Computed values

Task: estimate the DFT-r2SCAN result for NbAs (No. 109).
Answer: L* (CIELAB colour) 75, CIELAB a* 2, CIELAB b* 2 and CIE 1976 a,b chroma 3

Q: What does DFT-r2SCAN give for ThWB4 (No. 65)?
A: The L* (CIELAB colour) is 73, the CIELAB a* is 0.00, the CIELAB b* is 2 and the CIE 1976 a,b chroma is 2.

Task: estimate the DFT-r2SCAN result for Ti2MoCo (No. 225).
Answer: L* (CIELAB colour) 81, CIELAB a* -1, CIELAB b* -2 and CIE 1976 a,b chroma 2

Q: What does DFT-r2SCAN give for NiGaS2 (No. 160)?
A: The L* (CIELAB colour) is 57, the CIELAB a* is 1, the CIELAB b* is 0.00 and the CIE 1976 a,b chroma is 1.

Task: estimate the DFT-r2SCAN result for NdNi4Cd (F-43m).
Answer: L* (CIELAB colour) 81, CIELAB a* 0.00, CIELAB b* 13 and CIE 1976 a,b chroma 13

Task: estimate the DFT-r2SCAN result for MnFeAl2 (No. 65).
Answer: L* (CIELAB colour) 78, CIELAB a* -2, CIELAB b* 2 and CIE 1976 a,b chroma 3

Task: estimate the DFT-r2SCAN result for TbIrGe2 (No. 71).
Answer: L* (CIELAB colour) 71, CIELAB a* 1, CIELAB b* 0.00 and CIE 1976 a,b chroma 1

Q: What does DFT-r2SCAN give for Ni7InSb2 (I4/mmm)?
A: The L* (CIELAB colour) is 82, the CIELAB a* is 2, the CIELAB b* is 11 and the CIE 1976 a,b chroma is 11.

Task: estimate the DFT-r2SCAN result for ZrCu2 (No. 63).
Answer: L* (CIELAB colour) 79, CIELAB a* 0.00, CIELAB b* 5 and CIE 1976 a,b chroma 5

Task: estimate the DFT-r2SCAN result for MnPd2Ag (No. 139).
Answer: L* (CIELAB colour) 82, CIELAB a* 1, CIELAB b* -2 and CIE 1976 a,b chroma 2

Q: What does DFT-r2SCAN give for YSeS (No. 14)?
A: The L* (CIELAB colour) is 73, the CIELAB a* is -3, the CIELAB b* is 15 and the CIE 1976 a,b chroma is 16.

Task: estimate the DFT-r2SCAN result for MgHf5Rh6 (No. 71).
Answer: L* (CIELAB colour) 68, CIELAB a* 9, CIELAB b* 3 and CIE 1976 a,b chroma 9

Task: estimate the DFT-r2SCAN result for La6Ir4Pd (No. 121).
Answer: L* (CIELAB colour) 77, CIELAB a* -2, CIELAB b* 2 and CIE 1976 a,b chroma 3

Task: estimate the DFT-r2SCAN result for Pt5Al2Si (No. 55).
Answer: L* (CIELAB colour) 76, CIELAB a* 0.00, CIELAB b* 2 and CIE 1976 a,b chroma 2

Task: estimate the DFT-r2SCAN result for SrPtZnSi2 (I-4m2).
Answer: L* (CIELAB colour) 70, CIELAB a* -4, CIELAB b* -7 and CIE 1976 a,b chroma 8

Q: What does DFT-r2SCAN give for Sc4BBr3Cl2 (No. 12)?
A: The L* (CIELAB colour) is 56, the CIELAB a* is 4, the CIELAB b* is 15 and the CIE 1976 a,b chroma is 16.

Q: What does DFT-r2SCAN give for Sr2Ir3PtSb4 (No. 115)?
A: The L* (CIELAB colour) is 72, the CIELAB a* is 3, the CIELAB b* is 5 and the CIE 1976 a,b chroma is 6.

Q: What does DFT-r2SCAN give for Y2In2Al (No. 127)?
A: The L* (CIELAB colour) is 78, the CIELAB a* is -1, the CIELAB b* is 2 and the CIE 1976 a,b chroma is 2.

Task: estimate the DFT-r2SCAN result for Sc2Ir5AlB2 (No. 127).
Answer: L* (CIELAB colour) 76, CIELAB a* -1, CIELAB b* 2 and CIE 1976 a,b chroma 2

Q: What does DFT-r2SCAN give for Ba2SnSbO6 (No. 225)?
A: The L* (CIELAB colour) is 18, the CIELAB a* is 29, the CIELAB b* is -11 and the CIE 1976 a,b chroma is 31.

Q: What does DFT-r2SCAN give for Hf3Au2Al (No. 227)?
A: The L* (CIELAB colour) is 79, the CIELAB a* is 1, the CIELAB b* is 5 and the CIE 1976 a,b chroma is 5.

Task: estimate the DFT-r2SCAN result for Sr6AgIn5 (Cmmm).
Answer: L* (CIELAB colour) 81, CIELAB a* 0.00, CIELAB b* 1 and CIE 1976 a,b chroma 1

Task: estimate the DFT-r2SCAN result for Sr2CaSi6 (P6/mmm).
Answer: L* (CIELAB colour) 78, CIELAB a* 6, CIELAB b* 35 and CIE 1976 a,b chroma 35

Q: What does DFT-r2SCAN give for RhGa5 (I4/mcm)?
A: The L* (CIELAB colour) is 81, the CIELAB a* is -2, the CIELAB b* is -2 and the CIE 1976 a,b chroma is 3.